wet-etch step in which aqueous OH⁻ breaks the Si-O bond of the SiO2 cluster model Si(OH)2F-OSiH3, 1 further explicit water, etchant at 1 mol/L, associative path by LC-ωPBE-D3(BJ)/SMD//B3LYP-D4 (remark: this method missed its lab check; with so few waters the separated reactants lie too high, so the etchant seems too reactive) => Gibbs energy of the reactant complex relative to the separated reactants (25 °C) -38.9 kJ/mol, Gibbs energy of the first transition state relative to the separated reactants (Si-O forms and H transfer, 25 °C) 11.1 kJ/mol, Gibbs energy of the intermediate relative to the separated reactants (adduct, 25 °C) -52.4 kJ/mol, Gibbs energy of the second transition state relative to the separated reactants (Si-O breaks, 25 °C) -11.8 kJ/mol, Gibbs energy of the product complex relative to the separated reactants (25 °C) -36.5 kJ/mol
aqueous SiF3-OSi(OSiH3)3 + F⁻ reaction (Si–O cleavage, SiO2 cluster model), 3 further explicit waters, etchant at 1 mol/L, associative path by r²SCAN-D4/SMD//B3LYP-D4 (remark: this method missed its lab check) => Gibbs energy of the reactant complex relative to the separated reactants (25 °C) 25.2 kJ/mol, Gibbs energy of the first intermediate relative to the separated reactants (adduct, 25 °C) -38.9 kJ/mol, Gibbs energy of the second transition state relative to the separated reactants (Si-O forms, 25 °C) -22.4 kJ/mol, Gibbs energy of the second intermediate relative to the separated reactants (adduct, 25 °C) -43.0 kJ/mol, Gibbs energy of the third transition state relative to the separated reactants (3 H transfers, 25 °C) -14.8 kJ/mol, Gibbs energy of the third intermediate relative to the separated reactants (adduct, 25 °C) -17.1 kJ/mol
the aqueous cleavage of the Si-N bond of Si(SiH3)(NH2)2-NHSiH3 (a cluster model of silicon-rich nitride) by OH⁻, 3 further explicit waters, etchant at 1 mol/L, associative path by r²SCAN-D4/SMD//B3LYP-D4 (remark: this method missed its lab check) => Gibbs energy of the reactant complex relative to the separated reactants (25 °C) 26.7 kJ/mol, Gibbs energy of the first transition state relative to the separated reactants (Si-O forms, 25 °C) 45.8 kJ/mol, Gibbs energy of the intermediate relative to the separated reactants (adduct, 25 °C) 20.5 kJ/mol, Gibbs energy of the second transition state relative to the separated reactants (Si-N breaks and H transfer, 25 °C) 39.9 kJ/mol, Gibbs energy of the product complex relative to the separated reactants (25 °C) -30.1 kJ/mol
wet-etch step in which aqueous OH⁻ breaks the Si-O bond of the SiO2 cluster model Si(OH)3-OSi(OH)3, no further explicit waters, etchant at 1 mol/L, associative path by PBE0-D3(BJ)/SMD//B3LYP-D4 (remark: this method missed its lab check; with so few waters the separated reactants lie too high, so the etchant seems too reactive) => Gibbs energy of the reactant complex relative to the separated reactants (25 °C) -71.9 kJ/mol, Gibbs energy of the first transition state relative to the separated reactants (Si-O forms and H transfer, 25 °C) -30.9 kJ/mol, Gibbs energy of the intermediate relative to the separated reactants (adduct, 25 °C) -50.6 kJ/mol, Gibbs energy of the second transition state relative to the separated reactants (Si-O breaks, 25 °C) -30.0 kJ/mol, Gibbs energy of the product complex relative to the separated reactants (25 °C) -60.4 kJ/mol
Hf–O scission reaction between HCl and a water-solvated hafnium silicate cluster (HfF3-OSi(OH)3), 3 further explicit waters, etchant at 1 mol/L, its parts already together, a path on which the metal first binds the new group by ωB97M-V/SMD//B3LYP-D4 (remark: this method missed its lab check; includes the metal's uptake of water; the metal may hold too few waters; forms with a further bridge, which can be much lower, were left out) => Gibbs energy of the reactant complex relative to the separated reactants (25 °C) -63.1 kJ/mol, Gibbs energy of the first transition state relative to the separated reactants (Hf-Cl forms, 25 °C) -39.0 kJ/mol, Gibbs energy of the intermediate relative to the separated reactants (with the bond whole and a new group other than water on the metal, 25 °C) -75.1 kJ/mol, Gibbs energy of the second transition state relative to the separated reactants (Hf-O breaks, 25 °C) -57.6 kJ/mol, Gibbs energy of the product complex relative to the separated reactants (25 °C) -76.1 kJ/mol
attack of HF2⁻ on Si(CH2SiH3)2F-CH2SiH3 (a cluster representing SiC or SiCO) with Si–C cleavage in water, 3 further explicit waters, etchant at 1 mol/L, direct path with no adduct by LC-ωPBE-D3(BJ)/SMD//B3LYP-D4 (remark: this method missed its lab check) => Gibbs energy of the reactant complex relative to the separated reactants (25 °C) 28.7 kJ/mol, Gibbs energy of the transition state relative to the separated reactants (Si-F forms, Si-C breaks and H transfer, 25 °C) 164.6 kJ/mol, Gibbs energy of the product complex relative to the separated reactants (25 °C) -53.5 kJ/mol
Si-N bond breaking by aqueous NH4⁺/HF2⁻ etchant in the Si nitride model cluster Si(NH2)3-NH2, 3 further explicit waters, etchant at 1 mol/L, its parts already together, associative path by ωB97M-V/C-PCM//B3LYP-D4 (remark: this method missed its lab check) => Gibbs energy of the reactant complex relative to the separated reactants (25 °C) 17.5 kJ/mol, Gibbs energy of the first transition state relative to the separated reactants (Si-F forms, 25 °C) 45.3 kJ/mol, Gibbs energy of the first intermediate relative to the separated reactants (adduct, 25 °C) -14.4 kJ/mol, Gibbs energy of the second transition state relative to the separated reactants (H transfer, 25 °C) -3.3 kJ/mol, Gibbs energy of the second intermediate relative to the separated reactants (adduct, 25 °C) -28.1 kJ/mol, Gibbs energy of the third transition state relative to the separated reactants (Si-N breaks, 25 °C) 1.0 kJ/mol
aqueous cleavage of the In-O bond of In(OH)2(H2O)-OSn(OH)3 (a cluster model of an oxide of In, Ga, Zn or Sn, such as IGZO or ITO) by acid hydrolysis with H3O⁺, 3 further explicit waters, etchant at 1 mol/L, hydrolysis by ωB97M-V/SMD//B3LYP-D4 (remark: this method missed its lab check; includes the metal's uptake of water; the metal may hold too few waters; forms with a further bridge, which can be much lower, were left out) => Gibbs energy of the reactant complex relative to the separated reactants (25 °C) -117.9 kJ/mol, Gibbs energy of the transition state relative to the separated reactants (In-O breaks, 25 °C) -66.0 kJ/mol, Gibbs energy of the product complex relative to the separated reactants (25 °C) -73.3 kJ/mol
the aqueous oxidation of the Si-Si bond of Si(SiH3)F2-SiH3 (a cluster model of silicon) by Br2, 3 further explicit waters, etchant at 1 mol/L, one-step oxidation by ωB97M-V/C-PCM//B3LYP-D4 (remark: this method missed its lab check) => Gibbs energy of the reactant complex relative to the separated reactants (25 °C) 21.8 kJ/mol, Gibbs energy of the transition state relative to the separated reactants (Si-O forms, Si-Br forms, Si-Si breaks, Br-Br breaks and H transfer, 25 °C) 77.9 kJ/mol, Gibbs energy of the product complex relative to the separated reactants (25 °C) -322.2 kJ/mol
aqueous oxidation of the Si-H bond of Si(OSiH3)3-H (a cluster model of silicon's native oxide) by H2O2, 3 further explicit waters, etchant at 1 mol/L, multistep oxidation by ωB97M-V/C-PCM//B3LYP-D4 (remark: this method missed its lab check) => Gibbs energy of the reactant complex relative to the separated reactants (25 °C) 36.5 kJ/mol, Gibbs energy of the intermediate relative to the separated reactants (adduct, 25 °C) 94.7 kJ/mol, Gibbs energy of the second transition state relative to the separated reactants (H-O forms, Si-H breaks, O-O breaks and H transfer, 25 °C) 134.0 kJ/mol, Gibbs energy of the product complex relative to the separated reactants (25 °C) -422.4 kJ/mol
H2PO4⁻-mediated hydrolysis of the Si–O linkage in the SiO2 model compound Si(OSiH3)2(OH)-OSiH3 under aqueous conditions, 3 further explicit waters, etchant at 1 mol/L, associative path by PBE0-D3(BJ)/SMD//B3LYP-D4 (remark: this method missed its lab check) => Gibbs energy of the reactant complex relative to the separated reactants (25 °C) 10.0 kJ/mol, Gibbs energy of the first transition state relative to the separated reactants (Si-O forms, 25 °C) 62.2 kJ/mol, Gibbs energy of the first intermediate relative to the separated reactants (adduct, 25 °C) 56.0 kJ/mol, Gibbs energy of the second transition state relative to the separated reactants (H transfer, 25 °C) 54.3 kJ/mol, Gibbs energy of the second intermediate relative to the separated reactants (adduct, 25 °C) 49.4 kJ/mol, Gibbs energy of the third intermediate relative to the separated reactants (adduct, 25 °C) 58.8 kJ/mol
the aqueous cleavage of the Si-N bond of Si(OH)3-NH2 (a cluster model of silicon nitride) by HF, 3 further explicit waters, etchant at 1 mol/L, associative path by ωB97M-V/C-PCM//B3LYP-D4 (remark: this method missed its lab check) => Gibbs energy of the reactant complex relative to the separated reactants (25 °C) 2.9 kJ/mol, Gibbs energy of the first transition state relative to the separated reactants (Si-F forms, 25 °C) 11.0 kJ/mol, Gibbs energy of the intermediate relative to the separated reactants (adduct, 25 °C) -44.9 kJ/mol, Gibbs energy of the second transition state relative to the separated reactants (Si-N breaks, 25 °C) -26.4 kJ/mol, Gibbs energy of the product complex relative to the separated reactants (25 °C) -47.3 kJ/mol
H3O⁺-promoted hydrolysis of the Si–N bond of the Si3N4 model cluster Si(NH2)3-NH2 in water, 3 further explicit waters, etchant at 1 mol/L, associative path by PBE0-D3(BJ)/SMD//B3LYP-D4 (remark: this method missed its lab check) => Gibbs energy of the reactant complex relative to the separated reactants (25 °C) -36.7 kJ/mol, Gibbs energy of the first transition state relative to the separated reactants (Si-O forms, 25 °C) -6.1 kJ/mol, Gibbs energy of the first intermediate relative to the separated reactants (adduct, 25 °C) -23.7 kJ/mol, Gibbs energy of the second transition state relative to the separated reactants (3 H transfers, 25 °C) -18.1 kJ/mol, Gibbs energy of the second intermediate relative to the separated reactants (adduct, 25 °C) -94.0 kJ/mol, Gibbs energy of the third transition state relative to the separated reactants (Si-N breaks, 25 °C) -54.1 kJ/mol
aqueous Si-N bond-breaking etch reaction between two HF molecules and the Si(NHSiH3)2(OH)-NHSiH3 cluster model of SiN_x, 3 further explicit waters, etchant at 1 mol/L, its parts already together, associative path by PBE0-D3(BJ)/SMD//B3LYP-D4 (remark: this method missed its lab check) => Gibbs energy of the reactant complex relative to the separated reactants (25 °C) 15.7 kJ/mol, Gibbs energy of the first transition state relative to the separated reactants (Si-F forms and H transfer, 25 °C) 49.8 kJ/mol, Gibbs energy of the intermediate relative to the separated reactants (adduct, 25 °C) 4.9 kJ/mol, Gibbs energy of the second transition state relative to the separated reactants (Si-N breaks, 25 °C) 7.7 kJ/mol, Gibbs energy of the product complex relative to the separated reactants (25 °C) -40.5 kJ/mol
Si–Ge oxidation reaction between HO2⁻ and the SiH(SiH3)2–GeH3 molecular cluster model of SiGe in aqueous solution, 3 further explicit waters, etchant at 1 mol/L, multistep oxidation by PBE0-D3(BJ)/SMD//B3LYP-D4 (remark: this method missed its lab check) => Gibbs energy of the reactant complex relative to the separated reactants (25 °C) 31.0 kJ/mol, Gibbs energy of the first transition state relative to the separated reactants (Si-O forms, 25 °C) 41.3 kJ/mol, Gibbs energy of the intermediate relative to the separated reactants (adduct, 25 °C) 18.7 kJ/mol, Gibbs energy of the second transition state relative to the separated reactants (Ge-O forms, Si-Ge breaks, O-O breaks and H transfer, 25 °C) 46.0 kJ/mol, Gibbs energy of the product complex relative to the separated reactants (25 °C) -384.0 kJ/mol
H3PO4-assisted hydrolysis of the Si–N bond in the silicon nitride cluster model Si(NHSiH3)2(OH)-NHSiH3 in aqueous solution, 3 further explicit waters, etchant at 1 mol/L, associative path by r²SCAN-D4/SMD//B3LYP-D4 (remark: this method missed its lab check) => Gibbs energy of the reactant complex relative to the separated reactants (25 °C) 28.4 kJ/mol, Gibbs energy of the first transition state relative to the separated reactants (Si-O forms, 25 °C) 45.9 kJ/mol, Gibbs energy of the first intermediate relative to the separated reactants (adduct, 25 °C) 10.6 kJ/mol, Gibbs energy of the second transition state relative to the separated reactants (H transfer, 25 °C) 16.5 kJ/mol, Gibbs energy of the second intermediate relative to the separated reactants (adduct, 25 °C) 8.2 kJ/mol, Gibbs energy of the third transition state relative to the separated reactants (Si-O forms, 25 °C) 54.8 kJ/mol
aqueous cleavage of the Si-Cl bond of Si(OSiH3)2(OH)-Cl (a cluster model of SiO2 with leftover Cl) by water, 3 further explicit waters, in pure water, associative path by LC-ωPBE-D3(BJ)/SMD//B3LYP-D4 (remark: this method missed its lab check) => Gibbs energy of the reactant complex relative to the separated reactants (25 °C) 11.1 kJ/mol, Gibbs energy of the first transition state relative to the separated reactants (Si-O forms, 25 °C) 47.6 kJ/mol, Gibbs energy of the intermediate relative to the separated reactants (adduct, 25 °C) 30.0 kJ/mol, Gibbs energy of the second transition state relative to the separated reactants (Si-Cl breaks and 2 H transfers, 25 °C) 32.5 kJ/mol, Gibbs energy of the product complex relative to the separated reactants (25 °C) -19.0 kJ/mol
the aqueous cleavage of the Si-O bond of Si(CH2SiH3)(OH)2-OSiH3 (a cluster model of a low-k film or a silane's monolayer) by water, 3 further explicit waters, in pure water, associative path by PBE0-D3(BJ)/SMD//B3LYP-D4 (remark: this method missed its lab check) => Gibbs energy of the reactant complex relative to the separated reactants (25 °C) 8.4 kJ/mol, Gibbs energy of the intermediate relative to the separated reactants (adduct, 25 °C) 96.1 kJ/mol, Gibbs energy of the product complex relative to the separated reactants (25 °C) 21.9 kJ/mol
aqueous-phase scission of the tungsten–oxygen bond in WO2(OH)-OWO2OH (a molecular model for WO3) by H2O2 (whose oxygen–oxygen bond stays intact), 3 further explicit waters, etchant at 1 mol/L, a path on which the metal first binds the new group by r²SCAN-D4/SMD//B3LYP-D4 (remark: this method missed its lab check; includes the metal's uptake of water; the metal may hold too few waters; forms with a further bridge, which can be much lower, were left out) => Gibbs energy of the reactant complex relative to the separated reactants (25 °C) -37.8 kJ/mol, Gibbs energy of the first transition state relative to the separated reactants (W-O forms, 25 °C) -9.5 kJ/mol, Gibbs energy of the first intermediate relative to the separated reactants (with the bond whole and a new group other than water on the metal, 25 °C) -30.0 kJ/mol, Gibbs energy of the second transition state relative to the separated reactants (H transfer, 25 °C) 3.6 kJ/mol, Gibbs energy of the second intermediate relative to the separated reactants (with the bond whole and a new group other than water on the metal, 25 °C) -3.3 kJ/mol, Gibbs energy of the third transition state relative to the separated reactants (W-O breaks, 25 °C) 12.2 kJ/mol
Ti-N bond breaking by aqueous H3PO4 etchant on surface-oxidized Ti nitride (surface cluster model Ti(OH)3-NHTi(OH)3), 3 further explicit waters, etchant at 1 mol/L, a path on which the metal first binds the new group by ωB97M-V/C-PCM//B3LYP-D4 (remark: this method missed its lab check; includes the metal's uptake of water; the metal may hold too few waters; forms with a further bridge, which can be much lower, were left out) => Gibbs energy of the reactant complex relative to the separated reactants (25 °C) -22.1 kJ/mol, Gibbs energy of the first transition state relative to the separated reactants (Ti-O forms, 25 °C) -15.9 kJ/mol, Gibbs energy of the intermediate relative to the separated reactants (with the bond whole and a new group other than water on the metal, 25 °C) -80.7 kJ/mol, Gibbs energy of the second transition state relative to the separated reactants (Ti-N breaks, 25 °C) -36.5 kJ/mol, Gibbs energy of the product complex relative to the separated reactants (25 °C) -78.3 kJ/mol
aqueous Si(OH)3-NHSi(CH3)3 + F⁻ reaction (Si–N cleavage, SiCN cluster model), 3 further explicit waters, etchant at 1 mol/L, associative path by r²SCAN-D4/SMD//B3LYP-D4 (remark: this method missed its lab check) => Gibbs energy of the reactant complex relative to the separated reactants (25 °C) 5.2 kJ/mol, Gibbs energy of the first intermediate relative to the separated reactants (adduct, 25 °C) 37.9 kJ/mol, Gibbs energy of the second transition state relative to the separated reactants (H transfer, 25 °C) 53.1 kJ/mol, Gibbs energy of the second intermediate relative to the separated reactants (adduct, 25 °C) 42.7 kJ/mol, Gibbs energy of the third transition state relative to the separated reactants (H transfer, 25 °C) 39.3 kJ/mol, Gibbs energy of the third intermediate relative to the separated reactants (adduct, 25 °C) 32.4 kJ/mol
the aqueous cleavage of the Si-O bond of Si(CH3)(OH)2-OSiH3 (a cluster model of a low-k organosilicate) by H3PO4 with H3O⁺, 3 further explicit waters, etchant at 1 mol/L, its parts already together, associative path by LC-ωPBE-D3(BJ)/SMD//B3LYP-D4 (remark: this method missed its lab check) => Gibbs energy of the reactant complex relative to the separated reactants (25 °C) 8.5 kJ/mol, Gibbs energy of the first transition state relative to the separated reactants (Si-O forms and H transfer, 25 °C) 72.6 kJ/mol, Gibbs energy of the intermediate relative to the separated reactants (adduct, 25 °C) 66.5 kJ/mol, Gibbs energy of the second transition state relative to the separated reactants (Si-O breaks and H transfer, 25 °C) 69.1 kJ/mol, Gibbs energy of the product complex relative to the separated reactants (25 °C) 29.7 kJ/mol
GeH2(SiH3)-H + HF2⁻ (aqueous Ge-H cleavage, SiGe cluster model), 3 further explicit waters, etchant at 1 mol/L, direct path with no adduct by r²SCAN-D4/SMD//B3LYP-D4 (remark: this method missed its lab check) => Gibbs energy of the reactant complex relative to the separated reactants (25 °C) 28.2 kJ/mol, Gibbs energy of the transition state relative to the separated reactants (Ge-F forms, Ge-H breaks and H transfer, 25 °C) 117.2 kJ/mol, Gibbs energy of the product complex relative to the separated reactants (25 °C) 18.4 kJ/mol
aqueous Ge(OH)3-OGe(OH)3 + F⁻ reaction (Ge–O cleavage, GeO2 cluster model), 3 further explicit waters, etchant at 1 mol/L, associative path by ωB97M-V/C-PCM//B3LYP-D4 (remark: this method missed its lab check) => Gibbs energy of the reactant complex relative to the separated reactants (25 °C) -10.8 kJ/mol, Gibbs energy of the first transition state relative to the separated reactants (Ge-F forms, 25 °C) -1.4 kJ/mol, Gibbs energy of the intermediate relative to the separated reactants (adduct, 25 °C) -29.0 kJ/mol, Gibbs energy of the second transition state relative to the separated reactants (Ge-O breaks, 25 °C) 33.3 kJ/mol, Gibbs energy of the product complex relative to the separated reactants (25 °C) -9.3 kJ/mol
hydrolysis of the Si–N bond in the silicon nitride cluster model Si(NH2)(OH)2-N(SiH3)2 by water in aqueous solution, 3 further explicit waters, in pure water, associative path by LC-ωPBE-D3(BJ)/SMD//B3LYP-D4 (remark: this method missed its lab check) => Gibbs energy of the reactant complex relative to the separated reactants (25 °C) 15.1 kJ/mol, Gibbs energy of the first transition state relative to the separated reactants (Si-O forms and 2 H transfers, 25 °C) 54.1 kJ/mol, Gibbs energy of the first intermediate relative to the separated reactants (adduct, 25 °C) 2.8 kJ/mol, Gibbs energy of the second intermediate relative to the separated reactants (adduct, 25 °C) 56.3 kJ/mol, Gibbs energy of the product complex relative to the separated reactants (25 °C) -31.0 kJ/mol
the aqueous cleavage of the Ga-N bond of Ga(OH)2(H2O)-NHGa(OH)2(H2O) (a cluster model of GaN) by HO2⁻ (keeping its O-O bond), 3 further explicit waters, etchant at 1 mol/L, a path on which the metal first binds the new group by PBE0-D3(BJ)/SMD//B3LYP-D4 (remark: this method missed its lab check; includes the metal's uptake of water; the metal may hold too few waters; forms with a further bridge, which can be much lower, were left out) => Gibbs energy of the reactant complex relative to the separated reactants (25 °C) -56.6 kJ/mol, Gibbs energy of the first transition state relative to the separated reactants (Ga-O forms and H transfer, 25 °C) -13.7 kJ/mol, Gibbs energy of the intermediate relative to the separated reactants (with the bond whole and a new group other than water on the metal, 25 °C) -48.0 kJ/mol, Gibbs energy of the second transition state relative to the separated reactants (Ga-N breaks, 25 °C) 20.8 kJ/mol, Gibbs energy of the product complex relative to the separated reactants (25 °C) -57.2 kJ/mol
oxidative attack of Br2 on the In–P bond of the In(OH)2(H2O)–PH2 cluster model of InP in water, 3 further explicit waters, etchant at 1 mol/L by ωB97M-V/SMD//B3LYP-D4 (remark: this method missed its lab check; includes the metal's uptake of water; the metal may hold too few waters) => Gibbs energy of the reactant complex relative to the separated reactants (25 °C) 11.1 kJ/mol, Gibbs energy of the product complex relative to the separated reactants (25 °C) -293.1 kJ/mol
the aqueous cleavage of the Si-Si bond of SiH2(OH)-Si(SiH3)3 (a cluster model of silicon) by HF2⁻, 3 further explicit waters, etchant at 1 mol/L, associative path by r²SCAN-D4/SMD//B3LYP-D4 (remark: this method missed its lab check) => Gibbs energy of the reactant complex relative to the separated reactants (25 °C) 12.1 kJ/mol, Gibbs energy of the first transition state relative to the separated reactants (Si-F forms and 2 H transfers, 25 °C) 42.8 kJ/mol, Gibbs energy of the first intermediate relative to the separated reactants (adduct, 25 °C) 27.0 kJ/mol, Gibbs energy of the second transition state relative to the separated reactants (Si-Si breaks, 25 °C) 29.2 kJ/mol, Gibbs energy of the second intermediate relative to the separated reactants (with the bond broken and a new group on the center, 25 °C) 10.6 kJ/mol, Gibbs energy of the third transition state relative to the separated reactants (H transfer, 25 °C) 15.4 kJ/mol
the aqueous cleavage of the Si-O bond of Si(OSiH3)2(OH)-OSiH3 (a cluster model of SiO2) by water, 3 further explicit waters, in pure water, associative path by ωB97M-V/C-PCM//B3LYP-D4 (remark: this method missed its lab check) => Gibbs energy of the reactant complex relative to the separated reactants (25 °C) 21.3 kJ/mol, Gibbs energy of the first transition state relative to the separated reactants (Si-O forms, 25 °C) 56.2 kJ/mol, Gibbs energy of the first intermediate relative to the separated reactants (adduct, 25 °C) 54.8 kJ/mol, Gibbs energy of the second intermediate relative to the separated reactants (adduct, 25 °C) 89.0 kJ/mol, Gibbs energy of the third intermediate relative to the separated reactants (adduct, 25 °C) 70.7 kJ/mol, Gibbs energy of the fourth transition state relative to the separated reactants (Si-O breaks, 25 °C) 75.6 kJ/mol
aqueous cleavage of the Si-O bond of Si(OSiH3)2(CH3)-OSiH3 (a cluster model of a low-k organosilicate) by acetic acid, 3 further explicit waters, etchant at 1 mol/L, direct path with no adduct by LC-ωPBE-D3(BJ)/SMD//B3LYP-D4 (remark: this method missed its lab check) => Gibbs energy of the reactant complex relative to the separated reactants (25 °C) 31.1 kJ/mol, Gibbs energy of the transition state relative to the separated reactants (Si-O forms, Si-O breaks and 4 H transfers, 25 °C) 93.8 kJ/mol, Gibbs energy of the product complex relative to the separated reactants (25 °C) 54.2 kJ/mol
aqueous Ge(OH)3-SiH3 + F⁻ reaction (Ge–Si cleavage, SiGe cluster model), 3 further explicit waters, etchant at 1 mol/L, associative path by ωB97M-V/SMD//B3LYP-D4 (remark: this method missed its lab check) => Gibbs energy of the reactant complex relative to the separated reactants (25 °C) 22.5 kJ/mol, Gibbs energy of the first transition state relative to the separated reactants (Ge-F forms, 25 °C) 35.7 kJ/mol, Gibbs energy of the first intermediate relative to the separated reactants (adduct, 25 °C) 30.0 kJ/mol, Gibbs energy of the second transition state relative to the separated reactants (Ge-Si breaks, 25 °C) 140.9 kJ/mol, Gibbs energy of the second intermediate relative to the separated reactants (with the bond broken and a new group on the center, 25 °C) 132.4 kJ/mol, Gibbs energy of the third transition state relative to the separated reactants (H transfer, 25 °C) 134.8 kJ/mol
Si-F hydrolysis of Si(OSiH3)(OH)2-F (fluorinated SiO2 cluster model, aqueous, HF-assisted), 3 further explicit waters, etchant at 1 mol/L, associative path by ωB97M-V/SMD//B3LYP-D4 (remark: this method missed its lab check) => Gibbs energy of the reactant complex relative to the separated reactants (25 °C) 17.6 kJ/mol, Gibbs energy of the first transition state relative to the separated reactants (Si-O forms and H transfer, 25 °C) 63.8 kJ/mol, Gibbs energy of the intermediate relative to the separated reactants (adduct, 25 °C) 54.1 kJ/mol, Gibbs energy of the second transition state relative to the separated reactants (Si-F breaks and H transfer, 25 °C) 75.3 kJ/mol, Gibbs energy of the product complex relative to the separated reactants (25 °C) 42.7 kJ/mol